{"compound": "Cu2ZnSiS4", "space_group": "Pmn21", "system": "Ga substituting for Cu, 25% Ga", "method": "DFT-LDA", "computed largest energy gap near the Fermi level [eV]": 1.099, "computed E_LUMO − E_HOMO [eV]": 1.099, "lab value": "undoped Cu2ZnSiS4 (orthorhombic, wurtzite-derived, Pmn21): band gap = 3.04 eV"}
{"compound": "CdC2O4", "space_group": "P21/c", "system": "Si substituting for C, 25% Si", "method": "GW (G0W0 from r²SCAN)", "computed largest energy gap near the Fermi level [eV]": 5.196, "computed E_LUMO − E_HOMO [eV]": 5.196}